gas-phase dissociative ionization e⁻ + 1,3-C4H6 → CH2CHCHCH + H⁺ + 2 e⁻, parent molecule: 1,3-butadiene by r2SCAN-D4//ωB97X-D3(BJ) => thermodynamic energy threshold E_thr at 0 K 18.15 eV
surface reaction Ti(NH2)Br3_ads → Ti(NH2)Br2_ads + Br_ads on TiN(100), N/Ti termination by RPBE//rev-vdW-DF2 => E_a from the adsorbed reactant 0.82 eV
neutral Al atom interacting with a neutral Cr atom in vacuum, lowest state found, referenced to the free atoms by scalar-relativistic LDA (remark: not checked against measurements) => interaction energy at a separation of 1.6 Å 4.057 eV, interaction energy at a separation of 1.8 Å 1.077 eV, interaction energy at a separation of 2 Å -0.466 eV, interaction energy at a separation of 2.2 Å -1.282 eV, interaction energy at a separation of 2.4 Å -1.730 eV
neutral He atom interacting with a neutral Rh atom in vacuum, for the lowest state found, signed by the polarity of the rhodium end by scalar-relativistic r2SCAN => electric dipole moment μ(r = 1.3 Å) 1.19 D, electric dipole moment μ(r = 1.4 Å) 0.96 D, electric dipole moment μ(r = 1.5 Å) 0.72 D, electric dipole moment μ(r = 1.6 Å) 0.41 D, electric dipole moment μ(r = 1.8 Å) -0.09 D, electric dipole moment μ(r = 2 Å) -1.56 D
Zn/Ti co-doped zinc-blende Al0.67Sc0.33N (4.17% Zn and 4.17% Ti, as fractions of cation sites), σ = 0, single SQS configuration, Al28Sc16Ti2Zn2N48 by r²SCAN (remark: not checked against measurements) => energy difference from the wurtzite phase, E − E_wurtzite 107.2 meV per formula unit
RP-structured Ba3Zr2O7, stress-free, space group Cmcm by GGA-PBEsol (remark: not checked against measurements; functionals give different space groups) => frequency of the lowest optical mode at Γ in the 24-atom cell without LO-TO splitting 47 cm-1, max. optical phonon freq. at Γ (24-atom cell, no NAC) 776 cm-1
GaAs, H in an interstitial position, 1E20 defects/cc, defect charge +1, free-carrier scattering off by r2SCAN + T-matrix and Boltzmann transport (remark: this method missed its lab check on dopants that give free carriers; the defect's scattering is probably a little low; rough, as an atom is too loosely held to be harmonic) => 200 K lattice thermal conductivity 38.2 W/(m K), 400 K lattice thermal conductivity 21.2 W/(m K), 600 K lattice thermal conductivity 14.5 W/(m K)
cation-deficient rocksalt Al0.67Sc0.33N with 6.25% Ge and 2.08% compensating vacancies on the cation sublattice, σ = 0, single SQS configuration, Al28Sc16Ge3N48 by GGA-PBEsol (remark: the same calculation in r2SCAN+rVV10 missed its lab check) => energy difference from the wurtzite phase, E − E_wurtzite 47.8 meV per formula unit
AlN, C in an interstitial position, defect charge 0, Cs point symmetry by PBEsol at r2SCAN's lattice (remark: the ground state's spin is unsure) => C-N bond distance at the defect site 1.311 angstrom
gaseous NbO2F⁻, doublet, anion of: fluorodioxoniobium by ωB97X-D3(BJ) => harmonic vibrational frequency of mode 1 of 6 (ascending order) 144 cm-1, harmonic vibrational frequency of mode 2 of 6 (ascending order) 206 cm-1, harmonic vibrational frequency of mode 3 of 6 (ascending order) 303 cm-1, harmonic vibrational frequency of mode 4 of 6 (ascending order) 577 cm-1, harmonic vibrational frequency of mode 5 of 6 (ascending order) 911 cm-1, harmonic vibrational frequency of mode 6 of 6 (ascending order) 963 cm-1
MgO, O-site C, relaxed off-site C, interstitial–vacancy-like configuration, defect charge +4, excluding scattering by free electrons and holes by HSE06 (partly with r2SCAN force constants) + T-matrix and Boltzmann transport (remark: the same calculation in r2SCAN missed its lab check on dopants that give free carriers; the defect's scattering is probably a little low) => lattice thermal conductivity at room temperature for a defect concentration of 1 × 10¹⁷ cm⁻³ 54.8 W/(m K), phononic thermal conductivity at room temperature with 1 × 10¹⁸ defects per cubic centimeter 54.4 W/(m K), κ_lat(300 K) at a defect concentration of 1×10¹⁹ cm⁻³ 50.5 W/(m K), κ_latt(300 K) at a defect concentration of 1×10²⁰ cm⁻³ 33.0 W/(m K), κ_lat(300 K) at a defect concentration of 1×10²¹ cm⁻³ 12.9 W/(m K)
Si vacancy with added 4 H near the interface of SiO2 on the polar faces of 4H-SiC, in the 4H-SiC, 3.2 Å away from interface 1 with SiO2, Si face (0001) by HISS (remark: one site in one model; the defect moves or rebonds away from this site; not checked against measurements) => energy required to remove 4 H as free atoms, with the charge staying at 0 17.05 eV, binding energy (positive if bound) relative to 4 free H atoms (Fermi level at the VBM of 4H-SiC) 13.00 eV, binding energy (positive if bound) relative to 4 free H atoms (Fermi level at mid-gap of 4H-SiC) 16.16 eV
H_O substitution in the Mo(110)/amorphous SiO2/Mo(110) sandwich containing 1.8 extra O per nm², distance to the outermost electrode plane 1.1 Å, interface 1, neighbours: 2 Mo, 1 Si, sheet density 8.9×10¹³ cm⁻² by HSE (remark: one site in one model; the defect moves or rebonds away from this site) => defect-to-electrode electron transfer (Bader charge analysis) -0.02, q_B(H), the net Bader charge -0.46 e
5-coordinated surface site of ScF3 (100), reaction Sc* + 3 F* + 2 Ga(NMe2)3(g) → Sc vacancy + ScF(NMe2)2(g) + 2 GaF(NMe2)2(g) at a top Sc atom (originally bonded to 5 F), A = 1.62 nm² per surface cell by r2SCAN+rVV10 (remark: this method missed its lab check on which materials etch; the vacancy's form may be peculiar to r2SCAN+rVV10) => overall reaction energy, normalised to the number of atoms removed 6.55 eV
the gas-phase reaction GaMe2(NiPr2) → GaMe2(NHiPr) + propene by transition-state theory on ωB97M-V//PBE0-D3(BJ) (remark: not checked against measurements) => log10 k∞ (s⁻¹) at 200 °C -17.1, log10 k∞ (s⁻¹) at 300 °C -11.8, log10 k∞ (s⁻¹) at 400 °C -8.0
amorphous form of In2O3, O atom (bonded to 4 In at 2.10 to 2.51 Å), no defects, quench #3 by LAK on r2SCAN geometries (remark: such values missed their lab check; a learned potential made the glass) => NQCC C_Q for ¹⁷O 2.87 MHz